{"formula": "SiO2 on Si0.75Ge0.25(001) strained to Si", "case": "Ge atom (bonded to 3 Si at 2.42 to 2.71 Å and 1 Ge at 2.44 Å; 3.5 Å from the defect's centre; 6.5 Å into the Si0.75Ge0.25 from the other interface) at a Si vacancy (charge -2; 8.9 Å into the Si0.75Ge0.25 from the interface) in a stack", "xc": "r2SCAN ΔSCF on HSE06 geometries", "remark": "atoms' shifts narrowly missed their lab check; one small model of the interface; the alloy is an ordered stand-in", "Ge 2p core-level shift (CLS) from the mean binding energy inside the Si0.75Ge0.25 in the absence of the defect [eV]": -0.95}